Computed values

Strontium substituting for aluminum in wurtzite AlN [P63mc] (charge +1, spin 1, about Cs symmetry, nucleus: N with 4 Al at 1.85 to 1.90 Å, 2.78 Å from the atom with the most spin, mean of 2 alike) was studied in HSE06, where its principal ¹⁴N hyperfine value (smallest in size) equals 0.24 MHz, its principal ¹⁴N hyperfine value (middle in size) equals 0.26 MHz, its principal ¹⁴N hyperfine value (largest in size) equals 4.92 MHz and its core-polarization part of the isotropic ¹⁴N hyperfine coupling equals -1.46 MHz.

Within HSE06, Re on Ga's site in wurtzite GaN [P63mc] (charge +2, spin 1, about C3v symmetry, nucleus: N with 4 Ga at 1.93 to 1.96 Å, 4.95 Å from the atom with the most spin, mean of 3 alike) is found to have a principal ¹⁴N hyperfine value (smallest in size) of 0.47 MHz, a principal ¹⁴N hyperfine value (middle in size) of 0.48 MHz, a principal ¹⁴N hyperfine value (largest in size) of 0.91 MHz and a core-polarization part of the isotropic ¹⁴N hyperfine coupling of -0.09 MHz.